Compound & Case & Functional & Remark & Result \\
\hline
amorphous Al2O3 between Mo(110) electrodes with 6.2 more O per nm² & O atom (bonded to 1 Al at 1.88 Å and 3 Mo at 2.06 to 2.17 Å; 1.2 Å outside the electrode's outer plane) in a stack & LAK ΔSCF on r2SCAN geometries & atoms' shifts narrowly missed their lab check; one small model of the interface; the stack has a lower, rebuilt form; the oxide's binding energies are probably too high & O 1s binding energy relative to the Fermi level, calibrated to one measured line 530.76 eV \\
bare m-HfO$_2$($\bar{1}$11) surface & surface O atom (bonded to 3 Hf, and to Hf of the adsorbate; 0.4 Å below the adsorbate-free surface's top heavy atom) beside intact adsorbed HfCl4, surface coverage 0.76 nm⁻² & HSE06 ΔSCF on r2SCAN+rVV10 geometries & its lab check passed, but had no case like this; partly dissociated, with a bond stretched by over 18% & E$_B$(O 1s) (adsorbate-free surface E$_{vac}$ = 0, calibrated to one experimental line) 535.71 eV; O 1s binding energy shift relative to the substrate peak 0.22 eV \\